DFT results

Formula, Theory, Remark, Result
Bi₂Al₄O₉(100) [Pbam] covered by MoSi₂(001) [I4/mmm], r2SCAN+rVV10, -, shortest distance across the interface 3.03 Å; interface dipole Δ 0.00 eV
amorphous Ga0.9La0.1O1.5 on 4H-SiC, r2SCAN with hybrid band edges, a learned potential made the glass, ΔEv (barrier for holes) 2.597 eV
YPtSb(110) [F4̄3m] covered by Ca(110) [Fm3̄m], r2SCAN+rVV10, this method failed a lab check: work of separation, ideal work of separation 1.63 J/m²
CdS(110) [F4̄3m] covered by Mo₅Si₃(110) [I4/mcm], r2SCAN+rVV10, this method failed a lab check: work of separation, ideal work of separation 2.01 J/m²
a-BO₀.₃₃N₀.₇₈/Ge gate stack, r2SCAN meta-GGA, a learned potential made the glass; this method failed its lab check, mass density of the insulator 1.763 g/cm3; relative permittivity of the insulating film at optical frequencies 2.884
P63/mmc Ho(10-10) on Pnma Ba3GeO(010), r2SCAN+rVV10, -, shortest distance across the interface 2.11 Å; interface dipole Δ 1.73 eV
Zr3Ta on amorphous HfO2, r2SCAN with HSE06 band edges, a learned potential made the glass; doubtful, p-type barrier height 4.397 eV
a-Zr₀.₈Nb₀.₂O₂.₁/4H-SiC gate stack, r2SCAN meta-GGA, a learned potential made the glass, mass density of the insulator 4.962 g/cm3; relative permittivity of the insulating film at optical frequencies 4.450